According to r2SCANh, CoIn8Ga7Sb16 in I-42m, no. 121 has a calculated E_gap of 0.00 eV.
At the r2SCAN+rVV10 level, SnMo31S64 in P-6m2, no. 187 shows a calculated E_gap of 0.10 eV.
At the r2SCAN level, TiAu2 in I4/mmm, no. 139 shows an average energy of a set of vacancies of 1.23 eV.
At the r2SCAN level, the (1 3 0) face of Sc7SbS5 in Cmcm, no. 63 (remark: on (130), next to Sc) shows a r2SCAN activation energy for dissociation of adsorbed NH3 of 0.55 eV, a r2SCAN dissociative adsorption energy of NH3 (adjacent fragments) of -2.14 eV and an ETS for NH3 dissociation in r2SCAN of -0.473 eV.
According to r2SCAN, Y32AlN32 in P-43m, no. 215 (non-spin-polarized) has a ΔHf of -1.86 eV atom⁻¹.
According to r2SCAN+rVV10, the (010) surface of Ga3SiCN3 in Pm has a specific surface energy of 2.45 J/m^2.
At the r2SCAN+rVV10 level, the (1 1 0) face of TlAgCdTe3 in Cm, no. 8 shows a specific surface energy of 0.42 J/m^2.
According to the study of a defect (r2SCAN, along one configuration coordinate), As on O's site in AgBO2 in Cc has a FWHM of the defect emission band at 300 K of 0.47 eV and a total Huang-Rhys (HR) factor of the defect centre of 10.0.
According to r2SCAN, Bi10Mo3O24 in C2, no. 5 has a theoretical density of 7.87 g/cm³, an E_hull (compound itself excluded from the hull) of -4 meV per atom and a cohesion energy of 4.54 eV atom⁻¹.
At the r2SCAN level, silicon arsenide in P6_3/mmc, no. 194 shows a volume per atom of 23.9 Å^3/atom.
According to RPA on RPBE's orbitals, for r2SCAN+rVV10's lowest face, β-molybdenum monoboride in Cmcm, no. 63 has a surface energy in the random phase approximation of 2.94 J/m^2.
According to r2SCAN+rVV10, NaSrSnNbO6 in P2_1, no. 4 has a shear modulus G of 87 GPa and a modulus of elasticity of 220 GPa.
According to r2SCAN, Mo2B in Cmcm has a magnetization M of 0.00 μ_B/atom.
According to r2SCAN, K2Mg2ZnO4 in C2/c, no. 15 has a bulk modulus K of 61 GPa.
At the r2SCAN level, the (1 2 0) face of yttrium pentaphosphide in P2_1/m, no. 11 shows a specific surface energy of 0.83 J/m^2.
According to r2SCAN, NaCuZrSe3 in Cmcm, no. 63 (non-spin-polarized) has a ΔHf of -1.25 eV atom⁻¹.
At the r2SCAN level, the (1 1 0) face of V2WMo in F-43m, no. 216 (slab: large) shows a S adsorption energy (r2SCAN) of -3.44 eV and a hydrogen adsorption energy minus sulfur adsorption energy with the r2SCAN meta-GGA functional of 2.36 eV.
According to HSE06, Ag2InBS4 in I-4, no. 82 has a calculated E_gap of 2.15 eV.
According to r2SCAN, TaMoN2 in Pmmn, no. 59 has a magnetization M of 0.00 μ_B/atom.
At the r2SCAN+rVV10 level, LiNbO3-type zinc metastannate shows a shear modulus G of 85 GPa and a modulus of elasticity of 224 GPa.
According to r2SCAN, Zr2AlB6 in P6/mmm has a volume per atom of 9.7 Å^3/atom.
According to r2SCAN, LaRhGe2 in Cmcm, no. 63 has a ΔHf of -0.93 eV atom⁻¹.
At the r2SCAN level, Ge2Te3 in P-31m, no. 162 shows a volume per atom of 30.8 Å^3/atom.
According to r2SCAN, Zr3TaN4 in Pm-3m, no. 221 has a volume per atom of 11.7 Å^3/atom.
At the r2SCAN+rVV10 level, K2Zn2Se3 in C2/c, no. 15 shows a ΔHf of -1.09 eV atom⁻¹.
According to r2SCAN+rVV10, Cd4Te3Se in I-42m, no. 121 has a volume per atom of 33.1 Å^3/atom.
At the rev-vdW-DF2 level, ScSeBr in Pmmn, no. 59 shows a magnetization M of 0.00 μ_B/atom.
According to r2SCAN, the (1 1 1) face of YCoC2 in Amm2, no. 38 (non-spin-polarized) has a specific surface energy of 1.65 J/m^2.
According to r2SCAN, silicon at an interstitial site in La2ZnO4 in Pnma, no. 62 (remark: with the framework broken) has a single-atom silicon binding energy in the host of 0.54 eV.
According to r2SCAN, HfTaC2 in R-3m, no. 166 has a theoretical density of 13.57 g/cm³, an E_hull (compound itself excluded from the hull) of -15 meV per atom and a DOS at the Fermi level of 0.27 per eV per atom. In the lab, Ta0.5Hf0.5C (alloy, rock salt, Fm-3m) shows a density of 13.6 g/cm³ (X-ray diffraction).
According to r2SCAN+U, SnVO4 in I4_1md, no. 109 has a shear modulus G of 103 GPa and a modulus of elasticity of 266 GPa.
According to r2SCAN, Cu6MgO8 in Fm-3m has a shear modulus G of 40 GPa and a modulus of elasticity of 109 GPa.